{"formula": "amorphous In-Ga-Zn oxide (In:Ga:Zn = 4:1:1)", "case": "O atom (bonded to 3 In and 1 Ga; 3.28 Å from the defect) at interstitial H (charge +1; as a hydroxyl; nearest metals In at 2.4 Å, In at 2.8 Å, In at 2.8 Å, In at 2.9 Å and Ga at 3.0 Å)", "xc": "LAK on r2SCAN geometries", "remark": "such values missed their lab check; a learned potential made the glass", "C_Q(¹⁷O) [MHz]": 2.32}